AcReH9 [P6_3/mmc] / r2SCAN / electric field gradient Vzz at Ac: -20.9 ×10²¹ V/m² / asymmetry parameter of the electric field gradient at Ac: 0.00 / electric field gradient Vzz at Re: -2.19 ×10²¹ V/m² / asymmetry parameter of the electric field gradient at Re: 0.02 / abs(CQ) for Re: 103 MHz / highest-frequency Re NQR line: 30.9 MHz
Ba12SrAg6 [Im-3] / r2SCAN / nearest-neighbour Ag–Ag distance: 2.84 angstrom / first-neighbor distance r(Ba–Ag): 3.35 angstrom / first-neighbor distance r(Ba–Sr): 4.46 angstrom
Sc3SiN2 [P6_3/mmc] / r2SCAN / 3d-projected electron count per Sc site in the occupied bands: 1.6 / scandium 3d band centre (filled states only, Fermi level at zero): -3.18 eV / 3p-projected electron count per Si site in the occupied bands: 3.0 / silicon 3p band centre (filled states only, Fermi level at zero): -2.57 eV / 2p-projected electron count per N site in the occupied bands: 4.2 / nitrogen 2p band centre (filled states only, Fermi level at zero): -3.99 eV
Y6Sn2AsTe3 [C2/m], 119Sn Mössbauer spectrum / r2SCAN+rVV10 / isomeric shift of Sn referred to CaSnO3 or SnO2: 1.87 mm/s / nuclear quadrupole splitting of Sn: -0.09 mm/s / electric field gradient Vzz at Sn: 1.07 ×10²¹ V/m² / asymmetry parameter of the electric field gradient at Sn: 0.08
Sc2GaAs [Cmcm] / r2SCAN / C11: 138 GPa / C12: 48.9 GPa / C13: 62.6 GPa / C22: 169 GPa / C23: 37.0 GPa / C33: 153 GPa
CuSe2Br6 [P-1] / HSE06 / theoretical minimum direct band gap: 1.55 eV
LiBa3Ru2O9 [Cmcm] / r2SCAN / electric field gradient Vzz at Li: 0.049 ×10²¹ V/m² / asymmetry parameter of the electric field gradient at Li: 0.85 / abs(CQ) for Li: 0.048 MHz / highest-frequency Li NQR line: 0.026 MHz / electric field gradient Vzz at Ru: -6.33 ×10²¹ V/m² / asymmetry parameter of the electric field gradient at Ru: 0.33
LiPaUSe4 [Imma] / r2SCAN+rVV10 / electric field gradient Vzz at Li: -0.016 ×10²¹ V/m² / asymmetry parameter of the electric field gradient at Li: 0.72 / abs(CQ) for Li: 0.016 MHz / highest-frequency Li NQR line: 0.008 MHz
Y3RhSn3 [C2/m] / r2SCAN / volume: 25.0 A^3/atom
ScNbCo2 [P4/mmm] / r2SCAN / DOS(EF): 0.53 per eV per atom
VRh2Pt3 [Fddd] / r2SCAN / theoretical fundamental gap including spin–orbit effects: 0.00 eV
V4W [R-3m] / r2SCAN / imaginary part of the dielectric constant due to interband transitions at 3 eV: 21 / imaginary part of the dielectric constant due to interband transitions at 5 eV: 13
Ti2CoPt9 [P4/mmm] / r2SCAN / mean net atomic charge of Ti from Bader analysis: 1.70 e / mean net atomic charge of Co from Bader analysis: 0.77 e / mean net atomic charge of Pt from Bader analysis: -0.46 e
Mg5Ga6 [P6_3/mcm] / r2SCAN / electric field gradient Vzz at Ga: 4.96 ×10²¹ V/m² / asymmetry parameter of the electric field gradient at Ga: 0.87 / abs(CQ) for Ga: 20.5 MHz / highest-frequency Ga NQR line: 11.5 MHz
SrAu8Bi3 [P3m1] / r2SCAN / average QTAIM atomic volume of Sr: 17.7 Å3 / average QTAIM atomic volume of Au: 21.3 Å3 / average QTAIM atomic volume of Bi: 25.5 Å3
Sc3Ru3Sn2Si [P-62m] / r2SCAN / colour parameter L*: 75 / a* (CIELAB colour): 5 / b*: -3 / CIELAB chroma: 5